(110) monoclinic La3NOS2 surface (C2/m), 7.8 Å film by N12 => ionisation energy 3.7 eV
Hf4Ir3Cu (Pmm2), neutral Hf vacancy (next to 2 Hf and 7 Ir), 32-atom cell by GGA-PBEsol => DOS within ~0.4 eV of EF 0.614 states/eV per atom
tetragonal ordered Cd0.25Zn0.75O (I-42m) by GGA-PBEsol => mean atomic volume 13 Å³/atom
BaGa2LaPd2, (11-20)-oriented slab, about 9 Å thick by GGA-PBEsol => unit-cell edge length a 7.792 angstrom, b-axis length 8.159 angstrom, mean nearest-neighbour distance 2.712 angstrom, separation of the outermost nuclei along the surface normal 6.955 angstrom
HfVS2Te2 (P2/m) by r²SCAN (remark: doubtful: it includes the strain energy of another functional's geometry) => E_f -1.0 eV atom⁻¹
orthorhombic AsCaMgPSr (Cmc2_1), neutral vacancy on the arsenic sublattice, 60-atom cell, from the pure elements by PET-OMat-S (machine-learned potential) => energy of formation 3.3 eV
cubic Cs2F6FeRb (Fm-3m) by r²SCAN => E_f -2.9 eV atom⁻¹
(010) monoclinic IrNi5 surface (Cm), 3.8 Å film by GGA-PBEsol => mean nearest-neighbour distance 2.346 angstrom, z_max − z_min of the slab's atomic positions 2.430 angstrom, separation of the closest pair of atoms 2.285 angstrom
monoclinic CoFe8Pt2Rh (C2/m) by SevenNet-l3i5 (machine-learned potential) => VRH shear modulus G 72.02 GPa, isotropic Young's modulus in the Voigt–Reuss–Hill (VRH) scheme 193.6 GPa, maximum zone-centre vibrational frequency of the computational cell 323.9 1/cm, E_mix (ref. Fe4RhPt and Fe4CoPt, both Cmmm) 11.56 meV atom⁻¹, Poisson's ratio νH in the Hill approximation 0.344, polycrystalline P-wave velocity 5.256 km s⁻¹
orthorhombic Ge4HfMn3Zr (Fmm2) by GGA-PBEsol => mean atomic volume 15 Å³/atom
tetragonal AuPd5Sr8 (I-4), neutral vacancy on the strontium sublattice (next to 3 Pd), 28-atom cell, from the pure elements by GGA-PBEsol (remark: doubtful: the cell, or its vacuum, may be too small for this result) => energy of formation 1.3 eV
tetragonal ordered WMn2Ge0.5Si0.5 (P4/mmm) by GGA-PBEsol => DOS within ~0.4 eV of EF 0.570 states/eV per atom
(10-11) hexagonal TaZn3 surface (P6_3/mmc), 9.4 Å film by r²SCAN+SOC (remark: doubtful: it includes the strain energy of another functional's geometry) => surface energy 2.3 J/m^2
monoclinic C2Fe5V (P2_1) by r²SCAN (remark: doubtful) => magnetization M 1.4 Bohr magnetons per atom
In4GaAl3Sb8 (R3m), Si substituting for In (site 1 of 2), 1 in 8 by HSE06 (remark: doubtful: it includes the strain energy of another functional's geometry) => ΔE_sub 1.6 eV
tetragonal Ga11Ti4Zn (P4mm), niobium replacing titanium (site 3 of 4), 25% Nb by r²SCAN => DOS within ~0.4 eV of EF 0.273 states/eV per atom
monoclinic Au4Bi2Ge (P2_1/m) by GGA-PBEsol => DOS within ~0.4 eV of EF 0.398 states/eV per atom
O7Pt2Tl2 pyrochlore, germanium replacing thallium, 1 in 8 by r²SCAN+SOC (remark: doubtful: it includes the strain energy of another functional's geometry) => ΔE_sub -0.3 eV
tetragonal Ge3Ir4La2Zn (P-4m2) by HSE06 => DOS within ~0.4 eV of EF 0.435 states/eV per atom
(11-20) rhombohedral ordered Mg0.2Cd0.8Se0.4Te0.6 surface (R3m), 6.7 Å film by HSE03 => calculated smallest valence-to-conduction band gap at the same k-point 2.203 eV
(110) tetragonal ordered IrIn0.2Ga0.8 surface (P4/mmm), 8.5 Å film by r²SCAN => mean nearest-neighbour distance 2.572 angstrom, z_max − z_min of the slab's atomic positions 6.841 angstrom, separation of the closest pair of atoms 2.483 angstrom
(11-20) trigonal Hg2Te3Zn surface (P3m1), 6.7 Å film by LDA (remark: doubtful: it includes the strain energy of another functional's geometry) => surface energy 0.3 J/m^2
ZrTaC2 (R-3m), neutral C vacancy (next to 6 Ta), 32-atom cell by HSE06 => DOS within ~0.4 eV of EF 0.221 states/eV per atom
monoclinic Ca2PdSrY (P2/m) by r²SCAN+SOC => DOS within ~0.4 eV of EF 0.842 states/eV per atom